Calculated properties

## amorphous SiO2 with 4.1 OH per nm², etch step (*O)2SiF2 + HCl(g) + NH3(g) → (*O)SiClF2 + *OH + NH3(g) (HCl breaking the Si-O back bond, with NH3 as the proton's relay; once the site has reacted with 1 HF), at the Si that starts bonded to F at 1.57, F at 1.58, O at 1.60 and O at 1.61 Å, whose 1.61 Å bond breaks, 1.45 nm² cell
HSE06-D3(BJ)//r2SCAN+rVV10 results
remark: one patch of a glass that a learned potential made; one site of one small amorphous model; the surface is metastable, as it has a lower form
calculated gap of the thin slab with its surface states (before the step): 7.42 eV
highest occupied level of the slab (before the step, relative to vacuum): -8.96 eV
lowest unoccupied level of the slab (before the step, relative to vacuum): -1.54 eV
calculated gap of the thin slab with its surface states (after the step, with any gaseous product gone): 7.52 eV
highest occupied level of the slab (after the step, with any gaseous product gone, relative to vacuum): -9.18 eV
lowest unoccupied level of the slab (after the step, with any gaseous product gone, relative to vacuum): -1.66 eV